DFT results

LiAlBr4 in Cmcm by rev-vdW-DF2 => magnetic moment 0.00 μB/atom
ThSi2-type YSi2 by r2SCAN+rVV10 => magnetic moment 0.00 μB/atom
HfGe2O6 in R3 by r2SCAN+rVV10 => magnetic moment 0.00 μB/atom
SrSmO(BO3) in R32 by r2SCAN (remark: 4f moments left out) => magnetic moment 0.00 μB/atom
Li3IrGe in R3m by r2SCAN => magnetic moment 0.00 μB/atom
Mg3Si6P8 in P4332 by r2SCAN+rVV10 => magnetic moment 0.00 μB/atom
SnI2·3H2O in C2 by rev-vdW-DF2 => magnetic moment 0.00 μB/atom
LaTeCl in Pnma by HSE06+D3 => magnetic moment 0.00 μB/atom
kesterite Ag2ZnGeS4 by r2SCAN => magnetic moment 0.00 μB/atom
ordered Mg1.5Hg1.5Ag6Ga in R32 by r2SCAN => magnetic moment 0.00 μB/atom
Ho2RhCu2 in P4/mbm by r2SCAN (remark: 4f moments left out) => magnetic moment 0.00 μB/atom
SbSCl in Pm by r2SCAN+D4 => magnetic moment 0.00 μB/atom
NaRh2P2 in Amm2 by r2SCAN => magnetic moment 0.00 μB/atom
YH3 in I4/mmm by r2SCAN => magnetic moment 0.00 μB/atom
LiRh2As in Fm-3m by r2SCAN => magnetic moment 0.00 μB/atom
YScS3 in R3c by r2SCAN+rVV10 => magnetic moment 0.00 μB/atom
BaReN3 in R3m by r2SCAN => magnetic moment 0.00 μB/atom
Fe3Si in Pm-3m by PBE => magnetic moment 1.55 μB/atom [measured: Fe3Si (D0_3 (AlFe3 type), Fm-3m): saturation moment per atom 1.21 μB (6.5 K)]
ordered Ba0.5Ca0.5Ni2P2 in P4/mmm by PBEsol => magnetic moment 0.00 μB/atom
Li5ReO6 in C2/m by r2SCAN => magnetic moment 0.00 μB/atom
Ag2MgSe2 in P-3m1 by r2SCAN => magnetic moment 0.00 μB/atom
SrLa3SbSe3 in Pm-3m by r2SCAN+rVV10 => magnetic moment 0.00 μB/atom
Zn2(NH2)Cl3 in C2 by r2SCAN+rVV10 => magnetic moment 0.00 μB/atom
Cu5AuTa2Se8 in P-42m by r2SCAN+rVV10 => magnetic moment 0.00 μB/atom
thortveitite-type Sc2Si2O7 by r2SCAN+rVV10 => magnetic moment 0.00 μB/atom
KNbOCl4 in C2 by r2SCAN+rVV10 => magnetic moment 0.00 μB/atom
CdSb2Po2Br4 in P3m1 by HSE06+D3 => magnetic moment 0.00 μB/atom
ordered K0.5Na0.5Cl in Imma by r2SCAN => magnetic moment 0.00 μB/atom
LiCuH2 in R-3m by r2SCAN => magnetic moment 0.00 μB/atom
LiGeBO4 in R-3 by r2SCAN+rVV10 => magnetic moment 0.00 μB/atom
Cs2Cu2GeS4 in C222 by rev-vdW-DF2 => magnetic moment 0.00 μB/atom
YCo2B2 in I4/mmm by r2SCAN => magnetic moment 0.00 μB/atom